Computed values

Q: What does DD-RSH-CAM give for a Ba substitutional on Cd in cubic CdS (F-43m)?
A: The minimum Ba–S interatomic distance in charge state +2 is 2.90 Å, the Ba off-site displacement, q = +2 is 1.47 Å, the minimum Ba–S interatomic distance in charge state 0 is 2.88 Å and the Ba off-site displacement, q = 0 is 0.07 Å.